Relaxed structures from a DFT study of S on O's site near the interface of amorphous HfO2 on monolayer MoS2

They can include metastable forms and reference structures, such as a clean host or a free molecule. Learned potentials proposed many of the starting structures, and made any amorphous part.

A periodic cell (H8Hf46Mo16O95S33), relaxed in r2SCAN+rVV10:
198
Lattice="12.6898 0 0 0 10.9897 0 0 0 19.6023" pbc="T T T"
S 1.496 1.33 1.54
S 7.804 1.332 1.522
S 11.016 1.336 1.531
S 6.231 4.075 1.549
S 9.428 4.059 1.524
S 12.615 4.067 1.53
S 1.515 6.819 1.536
S 7.817 6.828 1.525
S 11.022 6.807 1.489
S 3.097 9.575 1.55
S 9.428 9.591 1.509
S 12.62 9.572 1.497
S 4.649 1.336 1.556
S 3.077 4.072 1.575
S 4.646 6.838 1.564
S 6.234 9.588 1.573
Mo 11.027 8.648 3.038
Mo 3.068 0.411 3.113
Mo 6.239 0.423 3.115
Mo 9.411 0.422 3.067
Mo 12.593 0.399 3.079
Mo 1.488 3.153 3.118
Mo 4.663 3.161 3.124
Mo 7.832 3.164 3.082
Mo 11.017 3.166 3.09
Mo 3.079 5.91 3.121
Mo 6.247 5.912 3.098
Mo 9.421 5.909 3.054
Mo 12.605 5.906 3.073
Mo 1.5 8.651 3.081
Mo 4.663 8.658 3.126
Mo 7.837 8.658 3.078
S 1.456 1.305 4.648
S 7.836 1.341 4.647
S 10.984 1.322 4.635
S 9.423 4.092 4.632
S 7.852 6.829 4.632
S 10.998 6.823 4.595
S 12.596 9.548 4.613
S 9.445 9.552 4.585
S 4.651 1.328 4.68
S 3.079 4.078 4.689
S 6.267 4.084 4.658
S 12.588 4.093 4.651
S 1.482 6.828 4.657
S 4.676 6.821 4.673
S 3.062 9.564 4.671
S 6.266 9.572 4.673
H 9.022 10.107 6.693
H 11.224 7.436 7.021
O 2.392 1.986 7.226
H 9.039 3.404 7.173
O 12.033 2.58 7.337
O 11.877 10.651 7.3
H 6.274 5.426 7.431
O 12.102 7.508 7.415
O 9.121 10.799 7.356
O 3.559 6.675 7.509
Hf 10.707 1.189 7.569
O 1.523 4.774 7.621
O 6.64 6.32 7.554
O 5.277 3.885 7.748
O 4.241 9.771 7.848
O 8.95 2.803 7.932
O 1.857 9.761 8.021
O 5.098 1.074 8.235
Hf 3.554 4.793 8.19
Hf 3.033 0.484 8.333
Hf 1.008 2.854 8.344
O 11.024 4.951 8.432
O 7.504 8.996 8.468
Hf 12.614 9.289 8.475
Hf 6.52 2.575 8.629
Hf 0.069 5.847 8.593
Hf 3.223 8.173 8.687
Hf 5.912 10.213 8.856
O 1.258 7.512 9.116
O 7.437 0.675 9.244
Hf 7.146 7.081 9.257
O 0.94 1.153 9.355
O 9.051 6.42 9.444
O 10.641 8.868 9.431
Hf 9.031 10.078 9.419
O 10.429 0.716 9.467
O 2.965 3.254 9.509
O 7.416 4.371 9.524
O 5.221 8.084 9.597
Hf 9.546 4.391 9.656
O 0.694 4.29 10.044
O 3.535 5.714 10.019
O 3.07 0.197 10.334
O 12.1 6.581 10.439
O 0.402 9.703 10.418
O 5.86 2.537 10.479
O 11.109 3.213 10.627
O 5.691 10.631 10.778
O 3 8.302 10.874
O 8.368 8.565 10.854
O 8.518 2.652 11.007
O 6.457 6.241 11.042
Hf 10.146 7.382 10.965
Hf 1.075 0.539 11.243
Hf 0.829 7.899 11.249
Hf 10.265 1.574 11.329
Hf 2.652 4.114 11.302
O 8.807 10.942 11.33
O 10.192 5.355 11.41
Hf 4.554 6.876 11.379
Hf 7.022 1.076 11.454
Hf 6.704 4.178 11.474
Hf 12.127 4.761 11.664
Hf 3.954 10.141 11.81
O 1.436 5.715 11.956
O 1.72 2.345 12.109
O 4.684 4.545 12.077
O 11.592 8.296 12.165
O 11.974 0.774 12.298
O 5.244 8.61 12.416
O 2.019 10.323 12.564
Hf 8.219 9.357 12.783
O 6.664 2.487 12.948
O 8.097 4.657 12.909
O 9.271 7.419 12.959
O 4.399 0.482 13.155
O 1.365 8.022 13.154
O 7.034 10.919 13.228
O 9.681 1.617 13.275
O 12.315 3.633 13.347
O 3.663 6.716 13.26
O 2.621 4.176 13.594
O 12.126 6.176 13.572
O 9.91 9.85 13.617
O 5.956 6.101 14.006
Hf 8.353 2.94 14.149
Hf 1.73 6.232 14.084
Hf 11.03 7.965 14.106
Hf 11.075 0.422 14.235
Hf 1.28 2.701 14.16
Hf 4.519 4.688 14.285
Hf 8.003 6.226 14.271
Hf 5.097 7.978 14.329
O 7.273 8.246 14.342
Hf 1.568 9.584 14.432
Hf 5.635 0.803 14.619
O 12.184 9.656 14.717
O 1.517 0.636 14.791
O 4.662 2.709 14.908
Hf 11.471 4.813 15.05
O 3.494 9.182 14.978
O 9.895 6.157 15.079
O 10.098 3.352 15.163
O 7.673 4.444 15.334
O 12.252 1.968 15.385
O 0.856 4.669 15.377
O 7.342 1.717 15.467
O 3.302 5.826 15.507
O 1.404 7.751 15.546
O 5.819 9.895 15.459
O 9.921 0.709 15.858
O 9.526 8.732 15.968
O 11.806 6.955 16.081
O 2.2 2.649 16.271
O 5.328 4.64 16.345
O 5.339 7.651 16.346
O 7.824 6.694 16.438
Hf 7.275 8.724 16.514
O 4.544 0.736 16.687
Hf 0.889 1.047 16.787
Hf 4.344 2.801 16.895
Hf 4.186 9.502 16.905
Hf 10.785 2.358 17.006
O 11.561 4.347 17.049
Hf 9.992 7.071 17.069
O 7.935 10.525 17.213
O 11.834 0.273 17.341
Hf 7.334 4.709 17.25
Hf 0.559 7.786 17.328
Hf 7.772 1.517 17.433
O 8.827 3.228 17.448
Hf 1.084 4.218 17.361
Hf 4.123 6.114 17.354
Hf 10.097 10.243 17.441
O 3.233 7.805 17.766
O 6.233 2.787 17.883
O 3.188 4.317 17.928
S 1.873 10.097 17.857
O 0.218 2.515 18.037
O 11.352 8.513 17.96
O 0.921 6.06 18.115
O 5.863 9.198 18.145
O 9.074 5.619 18.318
O 8.732 8.403 18.266
O 9.623 1.068 18.368
O 5.935 5.829 18.483
H 9.638 4.897 18.622
H 6.217 9.864 18.744
H 6.247 6.513 19.086
H 8.479 8.101 19.145

A periodic cell (H8Hf46Mo16O95S33, charge +2), relaxed in r2SCAN+rVV10:
198
Lattice="12.6898 0 0 0 10.9897 0 0 0 19.6023" pbc="T T T"
S 1.305 1.485 1.537
S 4.456 1.493 1.523
S 7.636 1.488 1.496
S 10.839 1.497 1.545
S 2.877 4.225 1.55
S 6.046 4.222 1.506
S 9.255 4.21 1.522
S 12.42 4.215 1.529
S 1.308 6.979 1.504
S 4.45 6.993 1.518
S 7.641 6.969 1.483
S 10.832 6.96 1.481
S 2.906 9.746 1.531
S 12.418 9.742 1.495
S 6.044 9.75 1.523
S 9.251 9.762 1.486
Mo 6.057 6.067 3.046
Mo 9.23 6.063 3.044
Mo 7.646 8.809 3.028
Mo 10.836 8.804 3.025
Mo 2.886 0.573 3.097
Mo 6.056 0.581 3.073
Mo 9.224 0.578 3.062
Mo 12.41 0.555 3.086
Mo 1.301 3.31 3.11
Mo 4.477 3.317 3.086
Mo 7.645 3.318 3.056
Mo 10.831 3.323 3.103
Mo 2.891 6.067 3.082
Mo 12.414 6.062 3.063
Mo 1.311 8.811 3.054
Mo 4.476 8.815 3.083
S 1.284 1.464 4.644
S 4.48 1.487 4.648
S 7.638 1.495 4.626
S 10.796 1.465 4.647
S 6.073 4.249 4.615
S 9.22 4.248 4.627
S 1.308 6.985 4.626
S 4.492 6.98 4.625
S 7.646 6.99 4.593
S 10.806 6.982 4.587
S 2.886 9.719 4.643
S 6.081 9.726 4.624
S 9.237 9.696 4.553
S 12.412 9.689 4.597
S 2.908 4.239 4.658
S 12.409 4.256 4.652
H 9.006 10.109 6.659
H 11.368 7.373 6.886
H 9.035 3.356 7.146
O 2.477 1.916 7.187
O 12.101 2.533 7.324
O 11.938 10.617 7.31
H 6.322 5.38 7.385
O 12.199 7.439 7.378
O 9.18 10.755 7.356
Hf 10.762 1.153 7.534
O 1.602 4.696 7.62
O 6.689 6.264 7.558
O 3.652 6.59 7.555
O 5.35 3.823 7.741
O 4.331 9.7 7.842
O 8.971 2.781 7.929
O 1.934 9.676 7.998
O 5.178 1.024 8.242
Hf 3.627 4.711 8.195
Hf 3.111 0.413 8.292
Hf 1.089 2.77 8.301
O 11.09 4.879 8.411
Hf 12.688 9.224 8.425
Hf 0.135 5.773 8.545
O 7.568 8.94 8.459
Hf 6.582 2.538 8.627
Hf 3.3 8.116 8.678
Hf 5.995 10.168 8.838
O 1.339 7.415 9.101
O 7.518 0.639 9.25
Hf 7.194 7.021 9.247
O 1.047 1.048 9.295
O 10.485 0.688 9.446
O 9.109 6.342 9.399
O 10.715 8.787 9.4
Hf 9.127 10.024 9.378
O 3.044 3.14 9.495
O 7.468 4.331 9.551
Hf 9.601 4.314 9.607
O 5.288 7.992 9.627
O 0.781 4.188 10.037
O 3.621 5.575 10.075
O 3.172 0.1 10.299
O 12.168 6.472 10.41
O 0.466 9.602 10.39
O 5.956 2.491 10.515
O 11.181 3.135 10.579
O 8.448 8.497 10.809
O 5.824 10.523 10.782
Hf 10.195 7.287 10.882
O 3.071 8.197 10.855
O 8.602 2.614 11.031
O 6.541 6.193 11.096
Hf 1.164 0.434 11.172
Hf 0.918 7.796 11.187
Hf 10.351 1.513 11.333
Hf 2.693 4.006 11.263
O 8.918 10.88 11.311
Hf 7.142 1.026 11.391
O 10.238 5.273 11.393
Hf 4.62 6.803 11.387
Hf 6.819 4.133 11.509
Hf 12.166 4.641 11.617
Hf 4.063 10.089 11.801
O 1.452 5.594 11.974
O 1.731 2.251 12.063
O 11.646 8.175 12.109
O 12.065 0.687 12.243
O 4.827 4.457 12.169
O 5.243 8.523 12.489
O 2.119 10.227 12.504
Hf 8.285 9.263 12.716
O 9.273 7.356 12.943
O 6.825 2.392 13.034
O 8.149 4.638 13.025
O 4.541 0.483 13.089
O 1.47 7.892 13.099
O 7.171 10.854 13.161
O 9.839 1.654 13.334
O 3.743 6.599 13.331
O 12.286 3.603 13.37
O 2.695 4.043 13.536
O 9.968 9.791 13.549
O 12.228 6.19 13.771
Hf 1.752 6.082 14.042
Hf 11.063 7.926 13.98
Hf 1.287 2.597 14.096
Hf 11.203 0.315 14.188
Hf 8.542 2.978 14.271
Hf 4.57 4.493 14.299
O 5.984 5.993 14.266
Hf 1.647 9.465 14.333
Hf 5.93 0.893 14.386
Hf 8.043 6.232 14.353
Hf 5.073 7.837 14.395
O 7.238 8.272 14.375
O 12.264 9.518 14.643
O 1.629 0.479 14.734
O 4.803 2.547 15.005
O 3.574 9.276 14.971
O 9.988 6.237 15.125
Hf 11.537 4.773 15.21
O 0.899 4.568 15.318
O 12.438 1.795 15.359
O 7.566 1.747 15.539
O 10.171 3.267 15.498
O 7.836 4.495 15.512
O 3.286 5.515 15.531
O 1.467 7.679 15.556
O 5.946 10.177 15.626
O 10.227 0.493 15.874
O 2.279 2.628 16.048
O 9.594 8.808 16.008
O 4.837 7.602 16.432
O 11.917 6.47 16.512
O 7.823 6.878 16.471
Hf 7.484 8.929 16.503
O 5.313 4.457 16.614
Hf 1.289 0.828 16.768
Hf 4.319 9.694 16.862
Hf 4.271 2.49 16.981
O 3.392 0.516 17.055
Hf 11.236 2.133 17.056
Hf 10.054 7.115 17.121
O 11.883 4.091 17.174
Hf 1.308 4.04 17.267
Hf 7.23 5.035 17.344
Hf 0.659 7.578 17.315
Hf 3.962 5.864 17.372
O 8.157 10.58 17.388
O 12.111 0.168 17.473
Hf 7.748 1.579 17.527
Hf 10.264 10.241 17.489
O 5.769 1.459 17.744
O 1.83 6.018 17.872
O 11.431 8.478 17.877
O 0.636 2.287 18.01
O 2.859 8.783 18.007
O 3.291 3.929 18.052
O 5.972 9.094 18.075
O 9.779 1.374 18.216
O 7.727 3.414 18.248
O 9.191 5.587 18.194
S 1.466 9.729 18.242
O 8.84 8.415 18.322
O 5.76 6.125 18.495
H 9.567 4.891 18.747
H 5.931 7.064 18.683
H 6.261 9.665 18.805
H 8.518 8.148 19.191

A periodic cell (H8Hf46Mo16O95S33, charge +3, net moment 1 μB), relaxed in r2SCAN+rVV10:
198
Lattice="12.6898 0 0 0 10.9897 0 0 0 19.6023" pbc="T T T"
S 4.456 1.461 1.543
S 7.632 1.462 1.51
S 6.044 4.197 1.521
S 9.246 4.185 1.53
S 12.417 4.185 1.542
S 1.308 6.946 1.527
S 7.636 6.942 1.498
S 10.828 6.932 1.496
S 4.449 6.961 1.541
S 6.04 9.719 1.544
S 9.245 9.731 1.502
S 12.42 9.706 1.513
S 1.304 1.452 1.553
S 10.832 1.466 1.554
S 2.877 4.193 1.569
S 2.898 9.711 1.557
Mo 7.643 8.781 3.044
Mo 10.832 8.775 3.037
Mo 2.881 0.541 3.114
Mo 12.406 0.523 3.095
Mo 6.054 0.552 3.089
Mo 9.219 0.551 3.07
Mo 1.298 3.276 3.123
Mo 4.477 3.286 3.102
Mo 7.641 3.292 3.066
Mo 10.823 3.294 3.106
Mo 2.888 6.033 3.102
Mo 6.056 6.038 3.063
Mo 9.225 6.036 3.053
Mo 12.408 6.029 3.076
Mo 1.305 8.778 3.076
Mo 4.473 8.782 3.103
S 10.792 1.44 4.647
S 7.639 1.469 4.635
S 6.074 4.219 4.628
S 9.217 4.221 4.633
S 1.3 6.948 4.639
S 4.491 6.946 4.64
S 7.647 6.961 4.606
S 10.8 6.951 4.595
S 6.081 9.697 4.637
S 9.235 9.671 4.564
S 12.402 9.662 4.608
S 1.279 1.433 4.651
S 4.479 1.457 4.658
S 2.903 4.202 4.668
S 12.399 4.221 4.656
S 2.883 9.686 4.657
H 9.019 10.107 6.676
H 11.29 7.373 6.988
O 2.465 1.916 7.162
H 9.056 3.364 7.154
O 12.104 2.532 7.291
O 11.928 10.613 7.29
H 6.321 5.384 7.399
O 12.171 7.443 7.379
O 9.176 10.775 7.354
O 6.692 6.272 7.544
O 3.644 6.602 7.536
Hf 10.765 1.157 7.555
O 1.6 4.704 7.603
O 5.346 3.834 7.729
O 4.326 9.712 7.831
O 8.984 2.779 7.929
O 1.928 9.687 7.983
O 5.173 1.033 8.231
Hf 3.624 4.723 8.194
Hf 3.106 0.423 8.288
Hf 1.084 2.779 8.289
O 11.088 4.883 8.401
Hf 12.683 9.23 8.424
Hf 0.133 5.777 8.547
O 7.567 8.951 8.45
Hf 6.577 2.546 8.627
Hf 3.295 8.127 8.668
Hf 5.991 10.176 8.834
O 1.332 7.428 9.086
O 7.513 0.65 9.246
Hf 7.192 7.032 9.24
O 1.036 1.058 9.283
O 9.107 6.35 9.393
O 10.708 8.793 9.391
Hf 9.121 10.031 9.383
O 10.498 0.682 9.458
O 3.035 3.145 9.478
O 7.466 4.337 9.542
Hf 9.6 4.322 9.606
O 5.285 8.004 9.614
O 0.776 4.198 10.022
O 3.616 5.584 10.065
O 3.163 0.109 10.291
O 12.167 6.48 10.408
O 0.461 9.611 10.383
O 5.949 2.501 10.511
O 11.18 3.139 10.573
O 3.066 8.206 10.844
O 8.443 8.506 10.804
O 5.817 10.533 10.775
Hf 10.192 7.294 10.879
O 8.598 2.624 11.03
O 6.534 6.201 11.084
Hf 1.156 0.446 11.165
Hf 0.916 7.805 11.181
Hf 10.346 1.524 11.34
Hf 2.693 4.009 11.258
O 8.912 10.89 11.31
Hf 7.136 1.036 11.389
O 10.237 5.28 11.389
Hf 4.615 6.815 11.379
Hf 6.816 4.144 11.504
Hf 12.165 4.645 11.613
Hf 4.059 10.103 11.797
O 1.452 5.595 11.967
O 1.723 2.264 12.055
O 11.643 8.187 12.101
O 12.062 0.697 12.247
O 4.819 4.464 12.16
O 5.235 8.532 12.484
O 2.112 10.24 12.497
Hf 8.281 9.274 12.714
O 9.27 7.367 12.938
O 6.821 2.405 13.03
O 8.144 4.651 13.023
O 4.536 0.501 13.08
O 1.468 7.9 13.093
O 7.164 10.864 13.156
O 9.835 1.665 13.337
O 3.739 6.604 13.323
O 12.283 3.612 13.369
O 2.691 4.05 13.533
O 9.964 9.801 13.551
O 12.227 6.2 13.767
Hf 1.749 6.09 14.035
Hf 11.064 7.937 13.97
Hf 1.284 2.604 14.095
Hf 11.2 0.324 14.19
Hf 8.539 2.992 14.269
Hf 4.567 4.499 14.29
O 5.981 5.998 14.264
Hf 1.645 9.476 14.325
Hf 5.925 0.908 14.378
Hf 8.04 6.243 14.351
Hf 5.066 7.839 14.387
O 7.232 8.284 14.373
O 12.262 9.527 14.643
O 1.63 0.486 14.742
O 4.8 2.56 15.009
O 3.576 9.288 14.961
O 9.986 6.254 15.123
Hf 11.534 4.786 15.207
O 0.896 4.579 15.316
O 12.437 1.804 15.362
O 7.561 1.76 15.534
O 10.169 3.279 15.5
O 7.837 4.509 15.515
O 3.285 5.523 15.527
O 1.47 7.697 15.554
O 5.95 10.205 15.632
O 10.221 0.51 15.879
O 9.587 8.829 16.013
O 2.276 2.638 16.053
O 4.835 7.617 16.431
O 11.914 6.482 16.512
O 7.817 6.894 16.473
Hf 7.484 8.945 16.497
O 5.314 4.467 16.624
Hf 1.29 0.838 16.776
Hf 4.32 9.706 16.849
Hf 4.27 2.504 16.985
O 3.392 0.525 17.063
Hf 11.235 2.146 17.054
Hf 10.051 7.13 17.115
O 11.881 4.104 17.177
Hf 1.306 4.053 17.264
Hf 7.228 5.048 17.344
Hf 0.655 7.593 17.308
Hf 3.961 5.877 17.366
O 8.15 10.594 17.408
O 12.111 0.18 17.477
Hf 7.749 1.595 17.518
Hf 10.262 10.257 17.488
O 5.772 1.487 17.763
O 1.825 6.035 17.874
O 11.428 8.491 17.882
O 0.637 2.301 18.017
O 2.87 8.802 18.023
O 3.287 3.944 18.059
O 5.971 9.107 18.076
O 9.781 1.388 18.227
O 9.194 5.603 18.201
O 7.735 3.43 18.255
O 8.834 8.421 18.328
S 1.478 9.734 18.277
O 5.757 6.15 18.503
H 5.927 7.097 18.648
H 9.594 4.866 18.678
H 6.286 9.719 18.757
H 8.494 8.135 19.183

A periodic cell (H8Hf46Mo16O95S33, charge +4), relaxed in r2SCAN+rVV10:
198
Lattice="12.6898 0 0 0 10.9897 0 0 0 19.6023" pbc="T T T"
S 7.771 1.363 1.523
S 10.986 1.361 1.528
S 9.393 4.09 1.52
S 12.593 4.089 1.547
S 7.785 6.848 1.524
S 10.997 6.829 1.498
S 9.4 9.618 1.511
S 12.603 9.591 1.525
S 1.478 1.358 1.574
S 4.621 1.365 1.589
S 3.053 4.093 1.608
S 6.192 4.108 1.557
S 1.494 6.84 1.566
S 4.615 6.857 1.596
S 3.066 9.604 1.603
S 6.203 9.619 1.594
Mo 10.996 8.671 3.038
Mo 3.036 0.436 3.146
Mo 12.566 0.423 3.085
Mo 6.215 0.455 3.128
Mo 9.379 0.452 3.059
Mo 1.459 3.175 3.145
Mo 4.642 3.185 3.149
Mo 7.801 3.195 3.075
Mo 10.979 3.193 3.084
Mo 3.049 5.93 3.15
Mo 6.221 5.941 3.109
Mo 9.389 5.938 3.053
Mo 12.575 5.927 3.086
Mo 1.474 8.674 3.107
Mo 7.811 8.682 3.076
Mo 4.638 8.677 3.15
S 10.949 1.348 4.62
S 7.819 1.374 4.642
S 9.391 4.12 4.624
S 10.963 6.85 4.593
S 7.831 6.859 4.632
S 9.415 9.585 4.574
S 12.555 9.574 4.617
S 1.422 1.33 4.665
S 4.635 1.353 4.696
S 3.053 4.096 4.705
S 6.252 4.113 4.662
S 12.542 4.112 4.652
S 1.448 6.844 4.673
S 4.658 6.842 4.688
S 3.038 9.582 4.696
S 6.254 9.598 4.677
H 9.051 10.077 6.701
H 11.188 7.41 7.088
O 2.425 1.984 7.166
H 9.056 3.391 7.169
O 12.057 2.545 7.263
O 11.871 10.62 7.256
O 9.132 10.79 7.344
H 6.313 5.403 7.394
O 12.1 7.482 7.397
O 6.708 6.288 7.501
O 3.597 6.633 7.507
Hf 10.719 1.17 7.562
O 1.552 4.745 7.59
O 5.322 3.868 7.727
O 4.283 9.787 7.798
O 8.962 2.78 7.921
O 1.884 9.77 7.967
O 5.157 1.07 8.216
Hf 3.583 4.744 8.17
Hf 3.086 0.502 8.301
Hf 1.012 2.831 8.295
O 11.065 4.905 8.4
Hf 12.64 9.276 8.432
O 7.555 8.961 8.451
Hf 6.576 2.567 8.605
Hf 0.101 5.819 8.564
Hf 3.232 8.2 8.594
Hf 5.965 10.191 8.817
O 1.284 7.499 9.058
O 7.487 0.652 9.241
Hf 7.201 7.032 9.213
O 0.963 1.12 9.294
O 9.11 6.394 9.418
O 10.689 8.834 9.421
Hf 9.082 10.049 9.403
O 10.47 0.697 9.46
O 2.99 3.171 9.473
O 7.464 4.369 9.517
O 5.267 8.061 9.525
Hf 9.598 4.365 9.636
O 0.731 4.234 10.014
O 3.58 5.601 10.034
O 3.109 0.2 10.304
O 12.16 6.523 10.426
O 0.436 9.67 10.39
O 5.939 2.511 10.473
O 11.155 3.181 10.614
O 3.031 8.312 10.754
O 8.413 8.528 10.833
O 5.755 10.571 10.758
Hf 10.192 7.344 10.93
O 8.552 2.646 11.012
O 6.462 6.196 11.023
Hf 1.105 0.51 11.176
Hf 4.58 6.928 11.223
Hf 0.885 7.867 11.181
Hf 10.302 1.559 11.329
Hf 2.706 4.025 11.265
O 8.862 10.916 11.322
Hf 7.089 1.048 11.396
O 10.242 5.326 11.405
Hf 6.785 4.148 11.472
Hf 12.178 4.697 11.656
Hf 4 10.164 11.79
O 1.454 5.592 11.963
O 1.736 2.297 12.137
O 4.748 4.277 12.111
O 11.659 8.227 12.148
O 12.02 0.751 12.256
O 5.175 8.568 12.444
O 2.056 10.316 12.527
Hf 8.255 9.305 12.743
O 6.757 2.427 13.019
O 8.143 4.644 12.97
O 9.282 7.403 12.957
O 4.452 0.534 13.1
O 3.71 6.525 13.064
O 1.509 7.944 13.074
O 7.096 10.887 13.187
O 9.759 1.675 13.302
O 12.347 3.612 13.426
O 12.22 6.163 13.629
O 9.963 9.804 13.551
O 2.631 4.116 13.669
O 6.004 5.954 14.05
Hf 1.757 6.163 14.032
Hf 11.086 7.935 14.052
Hf 11.123 0.353 14.167
Hf 1.309 2.61 14.172
Hf 8.456 3.001 14.232
Hf 4.562 4.529 14.16
Hf 8.031 6.26 14.289
Hf 4.971 7.716 14.257
O 7.169 8.298 14.322
Hf 1.625 9.523 14.35
Hf 5.829 0.919 14.413
O 12.257 9.609 14.661
O 1.691 0.503 14.932
O 3.572 9.139 14.944
O 4.666 2.627 14.993
Hf 11.529 4.827 15.118
O 9.941 6.175 15.061
O 12.399 1.824 15.404
O 10.143 3.311 15.363
O 3.514 5.973 15.367
O 7.801 4.515 15.472
O 0.93 4.675 15.454
O 1.416 7.767 15.536
O 7.426 1.827 15.566
O 5.803 10.333 15.739
O 10.061 0.566 15.806
O 9.522 8.837 15.968
O 11.837 6.863 16.135
O 5.374 7.731 16.286
O 2.258 2.578 16.371
O 7.881 6.875 16.406
O 5.334 4.58 16.536
Hf 7.304 8.876 16.469
Hf 1.004 0.912 16.897
Hf 4.246 9.413 16.864
Hf 10.982 2.255 16.991
Hf 4.223 2.924 16.952
Hf 10.013 7.148 17.048
O 11.648 4.272 17.112
Hf 7.257 5.056 17.309
Hf 4.06 6.188 17.312
Hf 0.563 7.74 17.33
Hf 1.053 4.206 17.427
Hf 10.067 10.29 17.415
O 7.98 10.585 17.383
O 11.835 0.296 17.455
Hf 7.465 1.557 17.522
O 2.732 10.669 17.593
O 5.39 1.552 17.699
O 3.123 7.904 17.673
O 3.141 4.467 17.943
O 11.376 8.557 17.908
O 9.52 1.494 18.13
O 0.318 2.427 18.07
O 9.181 5.598 18.181
O 0.908 6.056 18.185
O 5.897 9.101 18.176
O 7.513 3.397 18.254
O 8.765 8.431 18.269
O 5.833 6.197 18.476
H 9.665 4.902 18.642
S 1.46 10.056 18.586
H 6.043 7.108 18.747
H 6.204 9.771 18.801
H 8.485 8.183 19.156
